Simulation summary

optB88-vdW//rev-vdW-DF2 run on CH₃OH(ads) → CH₂OH(ads) + H(ads) on Me-amd-precovered (2.4 nm⁻²) Ru(101̄5), 1.69 nm² cell, Me-amd: N,N'-dimethylacetamidinate (remark: the same calculation in rev-vdW-DF2 missed its lab check on clean surfaces' barriers; the clean surface's cell may differ in width) finished: coverage-induced shift of the transition-state energy from its clean-surface value, both relative to the gas phase = 0.48 eV
RPBE//rev-vdW-DF2 run on surface reaction Ir(CH₂CHCH₂)₃_ads → Ir(CH₂CHCH₂)₂(CH₂CCH₂)_ads + H_ads on Ir(111) with 3.1 × 10¹⁴ cm⁻² of preadsorbed CH₂CHCH₂, 1.61 nm² cell (remark: it binds differently on the clean surface) finished: coverage-induced shift of the transition-state energy from its clean-surface value, both relative to the gas phase = 2.15 eV
rev-vdW-DF2 run on the reaction MoCl5* → MoCl4* + Cl* on Mo(321) precovered with 7.2 CO per nm², 1.11 nm² cell (remark: this method missed its lab check on clean surfaces' barriers; the layer rearranges into a higher form than its reference, and a lower one may exist; the clean surface's value is doubtful) finished: coverage-induced shift of the transition-state energy from its clean-surface value, both relative to the gas phase = 2.77 eV